Computed values

formula & case & functional & remark & result \\
\hline
Si(111), with one Cl on each top Si atom & etch step Br2(g) → 2 Br (near the surface, with no covalent bond to it), with none of the surface's bonds parted (the first reaction of Br2 near the Si-Si back bond of (*Si)3SiCl), 1.15 nm² cell & rev-vdW-DF2//r2SCAN+rVV10 & not checked against measurements & adsorption energy before reaction (negative if bound) -0.18 eV \\
H-covered Ge(001)-2×1 & reaction SiH3CH3(g) + H* → SiH2CH3* + H2(g) (exchange with a surface group; the two bonds swap partners) at a surface Ge atom, 2.56 nm² cell & HSE06-D3(BJ)//r2SCAN+rVV10 & not checked against measurements & adsorption energy before reaction (negative if bound) -0.37 eV; reaction energy (from the separated reactants to the separated products) -0.45 eV; reaction energy (from the separated reactants to the adsorbed products, before desorption) -0.50 eV; desorption energy of the gaseous product 0.05 eV \\
α-cristobalite SiO2(101) with a single-silanol density of 4.9 nm⁻² & reaction Sn-O-H* + SiH3(NiPr2) → Sn-O-SiH3* + HNiPr2 (next cycle's ligand exchange; following O-H* + SnCl4 → O-SnCl3* + HCl and then O-SnCl3* + H2O → O-SnCl2(OH)* + HCl and then O-SnCl2(OH)* + H2O → O-SnCl(OH)2* + HCl and then O-SnCl(OH)2* + H2O → O-Sn(OH)3* + HCl; the grafted Sn is bonded to one O and one OH of the surface), 1.63 nm² cell & HSE06-D3(BJ)//r2SCAN+rVV10 & not checked against measurements; the starting surface has a lower form & adsorption energy before reaction (negative if bound) -0.81 eV; reaction energy (from the separated reactants to the separated products, at the best site found) -0.75 eV \\